* monoclinic Ga₇P₄Sb₃ [Cm], Cm ordered phase, 57% dissimilar pairs: GGA-PBE total energy with respect to the Cm configuration with 52% unlike-atom pairs -6.985 meV atom⁻¹